At the r2SCAN level, MgVO$_{2}$ (magnesium vanadium oxide) [I4$_{1}$/amd] shows a shear modulus of 113 GPa and a Young's modulus of 280 GPa.
At the r2SCAN with hybrid band edges level, a-Si$_{0.6}$Nd$_{0.4}$O$_{1.1}$N$_{0.47}$ on 4H-SiC (remark: a learned potential made the glass; 4f levels left out) shows a hole barrier of 0.777 eV.
According to r2SCAN+rVV10 with HSE06 band edges, a film of cubic HfW$_{2}$(111) on hexagonal K$_{3}$Sb(0001) (remark: this method failed a lab check: a barrier's change between two metals on one substrate) has an electron barrier of -0.402 eV and a hole barrier of 1.27 eV.
At the r2SCAN level, Na on InP(001) shows an interface energy of -0.643 J/m².
According to r2SCAN+rVV10, a film of tetragonal ZrH$_{2}$(101) on cubic LiF(100) has a shortest distance across of 2.15 Å and an interface dipole of 1.32 eV.
At the r2SCAN+rVV10 level, F-43m ZnSe(110) on Pnma NdGaO3(100), fit 2 shows a work of separation of 1.31 J/m², a shortest distance across of 1.99 Å and an interface dipole of 1.18 eV.
At the r2SCAN+rVV10 with HSE06 band edges level, a film of cubic Au(110) on hexagonal InN(11$\bar{2}$0) (remark: this method failed a lab check: a barrier's change between two metals on one substrate) shows an electron barrier of -0.510 eV and a hole barrier of 1.19 eV.
At the r2SCAN+rVV10 with HSE06 band edges level, a film of rhombohedral PtCoO$_{2}$(0001) on cubic ZnS(111)A (remark: this method failed a lab check: a barrier's change between two metals on one substrate) shows an electron barrier of 2.30 eV and a hole barrier of 1.11 eV.
According to r2SCAN with HSE06 band edges, Zr$_{5}$Si$_{3}$ on a BP(110) substrate (remark: this method failed a lab check: a barrier's change between two contacts on one III–V crystal; this method failed a lab check: a barrier's change between two nitrides or other such compounds on Si or Ge) has an electron barrier of 1.31 eV and a hole barrier of 0.636 eV.
At the r2SCAN+rVV10 level, intermetallic Y$_{3}$Ga$_{8}$ [Immm] (partner: Al(001)) shows a work of adhesion to Al(001) by r2SCAN+rVV10 of 1.43 J/m², a wetting ratio with Al(001) by r2SCAN+rVV10 of 0.58 and an energy of the interface with Al(001) by r2SCAN+rVV10 of 1.02 J/m².
According to r2SCAN, the intermetallic Rh$_{3}$InSn (02$\bar{2}$1) surface [R$\bar{3}$m] has a surface energy of 1.32 J/m2.
At the r2SCAN+rVV10 level, L12 ThIn$_{3}$ (partner: Al(111)) shows a work of adhesion to Al(111) by r2SCAN+rVV10 of 1.65 J/m², a wetting ratio with Al(111) by r2SCAN+rVV10 of 0.75 and an energy of the interface with Al(111) by r2SCAN+rVV10 of 0.45 J/m².